Calculated properties

Task: estimate the r²SCAN result for orthorhombic SrCaZnAsP in Cmc21.
Answer: electron mass (along a) 0.17 m_e, electron mass (along c) 0.72 m_e and electron mass (along b) 1.1 m_e

Q: What does r²SCAN give for tetragonal Ba3LaCd4 in P4/mmm?
A: The mean Bader basin volume (Ba) is 32.0 Å³, the mean Bader basin volume (La) is 28.1 Å³ and the mean Bader basin volume (Cd) is 40.6 Å³.

Q: What does r²SCAN give for monoclinic potassium osmate in C2/m?
A: The electron density of states mass is 15 m_e, the effective density of conduction states at 300 K is 1.4e+21 per cm³, the distance to the next conduction band of its spin is 0.03 eV, the hole mass is 22 m_e, the hole density of states mass is 13 m_e and the effective density of valence states at 300 K is 1.2e+21 per cm³.

Q: What does r²SCAN give for orthorhombic MgIrIn in Pmmm?
A: The interband ε2 (3 eV) is 4.6 and the interband ε2 (5 eV) is 9.0.

Task: estimate the r²SCAN result for cubic La4Ir7Ge6 in Im-3m.
Answer: formation energy -0.81 eV per atom

Q: What does r²SCAN+U give for monoclinic NiB2S4O16 in C2/c?
A: The density is 2.86 g/cm³.

Task: estimate the r²SCAN+rVV10 result for orthorhombic K2SnP2 in Ibam.
Answer: electron effective mass 1.10 electron masses

Task: estimate the r²SCAN+U result for monoclinic Ag2MnO2(PO4) in C2/m.
Answer: magnetisation 0.19 T and spin polarisation at Fermi level 100 %